DFT results

Br atom loss from gaseous BiBr3 to form BiBr2; ωB97M-V//ωB97X-D3(BJ) (remark: not checked against measurements); bond dissociation energy at 0 K 2.43 eV
gas-phase dissociation AuMe(CO) → Au(CO) + CH3; PBE0-D3(BJ)//ωB97X-D3(BJ) (remark: not checked against measurements); bond dissociation energy at 0 K 3.40 eV
Cl atom loss from gaseous AlHCl to form AlH; r2SCAN-D4//ωB97X-D3(BJ) (remark: not checked against measurements); bond dissociation energy at 0 K 3.99 eV
gas-phase dissociation InMe2F → InMeF + CH3; B2GP-PLYP-D3(BJ)//ωB97X-D3(BJ) (remark: not checked against measurements); bond dissociation energy at 0 K 2.59 eV
gas-phase dissociation SiCl(OEt) → SiCl + OEt; CCSD(T)//ωB97X-D3(BJ) (remark: not checked against measurements; a structure keeps a stray imaginary mode); bond dissociation energy at 0 K 4.84 eV
the gas-phase dissociation ZrF(OH) → Zr(OH) + F; PBE0-D3(BJ)//ωB97X-D3(BJ) (remark: not checked against measurements; a ground state's spin is unsure); bond dissociation energy at 0 K 6.74 eV
gas-phase dissociation GeCl3(StBu) → GeCl2(StBu) + Cl; ωB97M-V//ωB97X-D3(BJ) (remark: not checked against measurements); bond dissociation energy at 0 K 3.78 eV
the gas-phase dissociation GeH(CF3) → Ge(CF3) + H; B2GP-PLYP-D3(BJ)//ωB97X-D3(BJ) (remark: not checked against measurements); bond dissociation energy at 0 K 2.85 eV
gas-phase dissociation InMeI2 → InMeI + I; CCSD(T)//ωB97X-D3(BJ) (remark: not checked against measurements); bond dissociation energy at 0 K 2.80 eV
Cl atom loss from gaseous SiCl2Br to form SiClBr; ωB97M-V//ωB97X-D3(BJ) (remark: not checked against measurements); bond dissociation energy at 0 K 2.73 eV
gas-phase dissociation SiMe(NC4H8) → SiMe + NC4H8, ligand: pyrrolidino; r2SCAN-D4//ωB97X-D3(BJ) (remark: not checked against measurements); bond dissociation energy at 0 K 3.74 eV
Cl atom loss from gaseous ZrOCl2 to form ZrOCl; r2SCAN-D4//ωB97X-D3(BJ) (remark: not checked against measurements); bond dissociation energy at 0 K 5.02 eV